Simulation summary

formula; case; method; remark; result
substrate-free ZrO2 film 8 cation layers thick, cut parallel to the (110) plane of the monoclinic P21/c crystal; biaxially strained by +3%, no adsorbates; r²SCAN+rVV10; not checked against measurements; "surface formation energy (mean of both faces, relative to the equally strained crystal) 1.60 J m⁻²; formation energy from unstrained monoclinic (P21/c) bulk 573.5 meV per cation; bulk energy difference ΔE (equally strained parent crystal minus unstrained monoclinic P21/c) 61.8 meV per cation; absolute vacuum-level difference between the two surfaces 0.00 eV"
substrate-free Hf0.5Zr0.5O2 film 5 cation layers thick, cut parallel to the (111) plane of the monoclinic P21/c crystal; ordering: alternating Hf/Zr planes, cell: 1×2, adsorbates: none; LDA on r²SCAN+rVV10 geometries; not checked against measurements; "surface formation energy (mean of both faces) 1.58 J m⁻²; energy above the bulk monoclinic (P21/c) polymorph 482.7 meV per cation; absolute vacuum-level difference between the two surfaces 0.01 eV"
a free-standing (001) film of 8 cation layers cut from non-polar orthorhombic (Pbcn) HfO2; indexed on a 4.9 × 5.7 × 5.2 Å cell, bare; LDA on r²SCAN+rVV10 geometries; not checked against measurements; "surface formation energy (mean of both faces) 1.87 J m⁻²; energy above the bulk monoclinic (P21/c) polymorph 593.5 meV per cation; total energy of the corresponding bulk phase relative to the bulk m-phase (P21/c) 184.9 meV per cation; absolute vacuum-level difference between the two surfaces 0.00 eV"